{"formula": "C40 VSi2", "sg": "P6222", "xc": "rSCAN", "DOS within ~0.2 eV of E_F [states/eV per atom]": 0.545}